Calculated properties

compound & symmetry & system & theory & remark & result \\
\hline
an intermediate of the gas-phase reaction CoCp(CO)2 + SiF(OSiH3)3 → CoF(CO)2 + Si(OSiH3)3(cyclo[CHCHCHCHCH]) & - & singlet, with both the old and the new bonds; second reactant: a molecular model of a fluoride; surface modeled: silica & PBE0-D3(BJ)//ωB97X-D3(BJ) & not checked against measurements & relative enthalpy at 298 K (vs. separated reactants) 199.3 kJ/mol \\
Al(CH$_{3}$)$_{2}$Cl* dissociating to Al(CH$_{3}$)Cl* + CH$_{3}$* on Al/Cu-terminated θ-CuAl$_{2}$ (101) & - & - & harmonic transition-state theory on rev-vdW-DF2 & this method missed its lab check on barriers & log10 k$_{f}$(200 °C) in s⁻¹ 7.8; log10 k$_{f}$(300 °C) in s⁻¹ 8.6; log10 k$_{f}$(400 °C) in s⁻¹ 9.2; lg(k$_{rev}$/s⁻¹) at 300 °C, site-normalised, unit coverages 8.6; log10 of the reactive sticking probability at 300 °C 0.0 \\
second intermediate in the aqueous cleavage of the Si-H bond of SiH2(OH)-H by F⁻ & - & 3 further explicit waters, etchant at 1 mol/L, associative path; at this point: with the bond broken and a new group on the center & ωB97M-V/SMD//B3LYP-D4 & - & q$_{IAO}$(central Si) 1.45 e; IAO atomic charge on the departing H atom -0.61 e; WBI(Si–F, new bond) 0.60 \\
diamond-cubic germanium & #227 & point defect Ag$_{\mathrm{Ge}}$, at the measured lattice, charge -2, spin 1/2, about Cs symmetry, nucleus: Ge with 4 Ge at 2.45 to 2.46 Å, 4.01 Å from the atom with the most spin, mean of 2 alike & HSE06 & probably depends on the cell's size; sensitive to the k-mesh; the isotropic part lacks core polarization & isotropic ⁷³Ge hyperfine constant -10.0 MHz; anisotropic ⁷³Ge hyperfine coupling constant b (A∥ = a + 2b) -2.00 MHz \\
rearranged form of hydroxylated tetragonal SrTiO3(001), SrO-ended, with OH that bridge two Sr and lattice OH, after adsorbing 6.6 HCl per nm² & - & removal of one surface atom as H2O(g), 1.21 nm² cell & RPBE//r2SCAN+rVV10 & not checked against measurements; a rebuilt layer, which a real surface needn't reach; an upper bound & E$_{rem}$, lowest value among the sites found, any ligands sourced from the surface 0.71 eV \\
reaction Ir(EtCp)(cod)* → Ir(cod)* + (EtCp)* on Ir(100) & - & cod: 1,5-cyclooctadiene & harmonic transition-state theory on r2SCAN+rVV10//rev-vdW-DF2 & the same calculation in rev-vdW-DF2 missed its lab check on barriers; DFT didn't follow the whole path & log10 k$_{f}$(200 °C) in s⁻¹ 12.0; log10 k$_{f}$(300 °C) in s⁻¹ 12.1; log10 k$_{f}$(400 °C) in s⁻¹ 12.2; lg(k$_{rev}$/s⁻¹) at 300 °C, site-normalised, unit coverages -25.6; log10 of the reactive sticking probability at 300 °C 0.0 \\
reaction Ru(C6H6)(chd)* → Ru(cyclo[CCHCHCHCHCH])(chd)* + H* on Ru(10-15) & - & chd: 1,3-cyclohexadiene & optB88-vdW//rev-vdW-DF2 & the same calculation in rev-vdW-DF2 missed its lab check; an adsorbate's ring lies on the surface, and has nearly left its metal & activation energy from the adsorbed reactant 0.28 eV \\
the gas-phase protolysis MoCp2Cl2 + N2H4 → Mo(NH2NH)Cp2Cl + HCl & - & - & ωB97M-V//ωB97X-D3(BJ) & this method missed its lab check on transition metals' reaction enthalpies & ΔH$_{r}$(T = 298 K) 71.5 kJ/mol; reaction Gibbs free energy (T = 100 °C, p = 1 bar) 81.9 kJ/mol; reaction Gibbs free energy (T = 200 °C, p = 1 bar) 84.3 kJ/mol; reaction Gibbs free energy (T = 300 °C, p = 1 bar) 86.5 kJ/mol; reaction Gibbs free energy (T = 400 °C, p = 1 bar) 88.5 kJ/mol \\
Si(001) with an overlayer of HfO$_{2}$ & - & Hf atom (bonded to 5 O at 1.99 to 2.29 Å and 1 Si at 3.15 Å; 3.2 Å from the defect's centre; 2.3 Å into the amorphous HfO2 from the interface) at a Si dangling bond (backed by three Si) (charge -1; 0.3 Å into the Si from the interface) in a stack & HSE06 & one small model of the interface & hafnium partial atomic charge (IAO scheme, ground state) 1.52 e \\
elementary reaction ZrCl$_{4}$(ads) + SiI$_{3}$(ads) → ZrCl$_{3}$(ads) + SiClI$_{3}$(ads) on the Si-terminated (021) surface of ZrSi$_{2}$ in the c < a < b setting & - & - & harmonic transition-state theory on r2SCAN+rVV10//rev-vdW-DF2 & the same calculation in rev-vdW-DF2 missed its lab check on barriers; close to its periodic image, so may depend on the cell's size; only an estimate, as no saddle converged; further bonds break past the saddle & lg(k$_{f}$/s⁻¹) at 200 °C, site-normalised, unit coverages 0.2; lg(k$_{f}$/s⁻¹) at 300 °C, site-normalised, unit coverages 2.5; lg(k$_{f}$/s⁻¹) at 400 °C, site-normalised, unit coverages 4.0; lg(k$_{rev}$/s⁻¹) at 300 °C, site-normalised, unit coverages 10.7 \\
α-cristobalite SiO2(101) with 4.9 single silanols per nm² & - & band of the torsion of OH bonded to Si (one mode per cell) at the reacting site before the step O-HfCl3* + MeNH2 → O-HfCl2(NHMe)* + HCl (earlier: HfCl4 binds at O-H and loses Cl as HCl), 1.6 nm² cell & PBEsol & such values missed their lab check in r2SCAN+rVV10 & harmonic vibrational frequency 529 cm-1 \\
thermal MoBr$_{4}$/Si$_{2}$Cl$_{6}$/H$_{2}$ ALD process for MoSi$_{2}$ on the Si-terminated (10$\bar{1}$1) face of hexagonal MoSi$_{2}$ & - & doses: 10 Pa for 2 s then 100 Pa for 10 s then 100 Pa for 10 s, with 5 s purges & a mean-field microkinetic model on RPBE//rev-vdW-DF2 (worse than guessing on published processes) & this model missed its lab check; growth from the precursor alone may be false; some by-products' volatility is assumed; saturation is unsure, as dense layers rebuild the surface; no growth of MoSi2; that may be false, as this functional puts deposition too far uphill & net Mo GPC at 100 °C 0.00 atoms/nm²; net Si GPC at 100 °C 0.00 atoms/nm²; net Mo GPC at 200 °C 0.00 atoms/nm²; net Si GPC at 200 °C 0.00 atoms/nm²; net Mo GPC at 300 °C 0.028 atoms/nm²; net Si GPC at 300 °C -0.0071 atoms/nm² \\